First-principles data

## alpha-molybdenum disilicide, ruthenium substitutional on molybdenum (RuMo)
RPBE results
remark: not checked against measurements
lowest eigenvalue of the elastic dipole tensor (positive for lattice expansion): -5.1 eV
middle principal value of the elastic dipole tensor P_ij (positive = expands the crystal): -0.8 eV
largest eigenvalue of the defect force-dipole tensor (positive when the defect expands the lattice): -0.8 eV

## InGaZnO₄ in the amorphous phase, O atom (bonded to 1 In, 1 Ga and 1 Zn; 3.73 Å from the defect) at an O vacancy (charge 0; the missing O was bonded to 1 In and 3 Zn; nearest metals In at 1.5 Å, Zn at 2.0 Å, Zn at 2.1 Å, Zn at 2.2 Å and Ga at 3.9 Å)
r2SCAN meta-GGA results
remark: such values missed their lab check; a learned potential made the glass
¹⁷O quadrupolar coupling constant C_Q: 3.49 MHz
η (EFG): 0.59